Formula & System & Theory & Remark & Result \\
\hline
bare W(110) & reaction Hf(MeCp)2Me2 → C14H19Hf* + H* (by C-H scission; Hf(MeCp)2Me2 = dimethylbis(methylcyclopentadienyl)hafnium) at a full inhibitor layer of aniline (bound by aniline → C6H6N* + ½ H2; 2.7 per nm²), 1.48 nm² cell, gas at 10 Pa & transition-state theory on rev-vdW-DF2//r2SCAN+rVV10 & not checked against measurements; assumes that the H is carried off; with estimated vibrations & base-10 logarithm of the per-site net rate in s⁻¹ at 150 °C, assuming no competing reactions -7.6; base-10 logarithm of the per-site net rate in s⁻¹ at 250 °C, assuming no competing reactions -6.8; base-10 logarithm of the per-site net rate in s⁻¹ at 350 °C, assuming no competing reactions -6.2 \\
amorphous HfO2 with 6.7 OH per nm² & trichloro(cyclopentadienyl)hafnium adsorbed on a full inhibitor layer of butanethiol (bound by BuSH + OH* → C4H9S* + H2O; 3.3 per nm²), less one molecule per cell,, 1.19 nm² cell, gas at 10 Pa & transition-state theory on HSE06-D3(BJ)//r2SCAN+rVV10 & not checked against measurements; one patch of a glass that a learned potential made; with estimated vibrations & log₁₀ of the equilibrium fractional surface coverage of the undissociated molecule at 250 °C, reactions excluded 0.0 \\
bare TiN(100) & reaction Ru(tmm)(CO)3 → Ru(tmm)(CO)2* + CO* (Ru(tmm)(CO)3 = tricarbonyl(trimethylenemethane)ruthenium) at a full inhibitor layer of dichlorodimethylsilane (bound by SiMe2Cl2 → SiC2H6Cl* + Cl*; 1.7 per nm²), 1.78 nm² cell, gas at 10 Pa & transition-state theory on optB88-vdW//r2SCAN+rVV10 & not checked against measurements; a higher saddle may lie on the way; its electronic state is in doubt; no saddle was found; the product can fall back, so it assumes a further step that takes 1 s; the products lie above the transition state; with estimated vibrations & base-10 logarithm of the per-site net rate in s⁻¹ at 150 °C, assuming no competing reactions -10.8; base-10 logarithm of the per-site net rate in s⁻¹ at 250 °C, assuming no competing reactions -10.9; base-10 logarithm of the per-site net rate in s⁻¹ at 350 °C, assuming no competing reactions -11.3 \\
non-crystalline SiO2 with 4.1 surface OH groups per square nanometer & reaction O-H* + CoCp(CO)2 → O-Co(CO)2* + CpH (CoCp(CO)2 = dicarbonyl(cyclopentadienyl)cobalt) at a full inhibitor layer of bis(dimethylamino)dimethylsilane (bound by SiMe2(NMe2)2 + H* → SiC4H12N* + C2H7N; 2.1 per nm²), less one molecule per cell,, 1.45 nm² cell & r2SCAN+rVV10 & one patch of a glass that a learned potential made; the reference layer relaxed to a lower form; the slab has a lower form & r‡(H–C) for the reacting atoms 1.36 Å; r‡(Co–O) for the reacting atoms 2.10 Å; r‡(O–H) for the reacting atoms 1.25 Å; TS Co–C distance (reacting, shortest of 5) 2.00 Å; reacting Co-C distance at the transition state, longest of 5 2.67 Å \\
clean Ru(0001) surface & reaction Ru(tmm)(CO)3 → Ru(tmm)(CO)2* + CO* (Ru(tmm)(CO)3 = tricarbonyl(trimethylenemethane)ruthenium) at a full inhibitor layer of benzoic acid (bound by PhCOOH → C7H5O2* + ½ H2; 1.9 per nm²), 1.57 nm² cell, gas at 10 Pa & transition-state theory on optB88-vdW//r2SCAN+rVV10 & not checked against measurements; from a constrained structure, not a true saddle; the inhibitors move aside, over an unknown barrier; the top is only an upper limit; the top may be a constrained point on the way into the layer; with estimated vibrations & base-10 logarithm of the per-site net rate in s⁻¹ at 150 °C, assuming no competing reactions -15.9; base-10 logarithm of the per-site net rate in s⁻¹ at 250 °C, assuming no competing reactions -13.0; base-10 logarithm of the per-site net rate in s⁻¹ at 350 °C, assuming no competing reactions -11.1 \\
clean Cu(111) surface & HfCl4 adsorbed on a full inhibitor layer of phenylphosphonic acid (bound by PhPO3H2 → PC6H6O3* + ½ H2; 4.7 per nm²), 1.48 nm² cell & r2SCAN+rVV10 & - & closest approach of the molecule's Hf to any inhibitor C atom 3.03 Å; vertical position of the precursor's Hf atom relative to the topmost non-hydrogen atom of the unperturbed layer, positive above 2.4 Å; Bader net charge of the adsorbate -0.04 e \\